DFT results

Calculations on the (010) facet of PtNiGe$_2$ [Pmc2$_1$] (6.1 Å film) with DFT (PBE) yield a mean distance to the nearest neighbour of 2.420 Å, a distance between the film's outermost nuclei of 4.622 Å and a shortest distance between two atoms of 2.404 Å.
Calculations on the (100) facet of Sc$_5$InN$_6$ [C2/m] (9.5 Å film) with DFT (PBEsol) yield a surface energy of 2.8 J/m2.